Q: What does r2SCAN meta-GGA give for Na₃BaH₅ (space group #63)?
A: The V/N is 15.9 Å3/atom.

Q: What does DFT (PBE) give for Ni₂ZrSi (space group #225)?
A: The V/N is 13.7 Å3/atom.

Task: estimate the r²SCAN+rVV10 result for the (010) face of BaThO₃ (space group #62).
Answer: specific surface energy 1.15 J m⁻²

Task: estimate the r2SCAN meta-GGA result for AgMg₂InTe₄ (space group #31).
Answer: net magnetic moment μ 0.00 μB/atom

Task: estimate the r2SCAN meta-GGA result for CaNiGe (space group #62).
Answer: crystal density 5.32 g/cc, energy above the convex hull of competing phases 45 meV atom⁻¹, E_coh 4.08 eV/atom and D(EF) 0.66 per eV per atom

Q: What does r²SCAN+D4 give for 1T-TiTe₂?
A: The interlayer sliding barrier is 2.74 meV Å⁻² and the sliding barrier ΔE_slide (larger value if there are two inequivalent gaps) is 2.74 meV Å⁻².

Q: What does VASP (PBEsol) give for BP:Be ([Be] = 10^20.4 cm⁻³, growth temperature 725 °C, anion share 0.3) (remark: in holes, at the solubility limit)?
A: The log10 of the maximum achievable doping in cm⁻³ is 18.69.

Q: What does r2SCAN meta-GGA give for HgZr₂TiS₆ (space group #166)?
A: The formation energy is -1.48 eV/atom.

Task: estimate the r2SCAN meta-GGA result for PdAgZn₂ (space group #225).
Answer: net magnetic moment μ 0.00 μB/atom

Q: What does r2SCAN meta-GGA give for RbVO₂(OH)₂ (space group #43)?
A: The electron self-trapping energy is 1.39 eV, the electron polaron level below the CBM is 3.45 eV and the energy level below the CBM of an electron self-trapped on V is 3.45 eV.

Q: What does our DFT code (LDA) give for Ge(111) terminated with 2/3 P and 1/3 Cl under +1.2% strain (remark: counted from the hydrogen-terminated face)?
A: The additional surface stress is 2.26 N/m.

Q: What does our DFT code (PBEsol) give for AlN: AlN with 1 C, 1 Si and 2 H added, and 1 Al and 1 N removed, structure 2fac40?
A: The net change in energy since the start is -0.66 eV.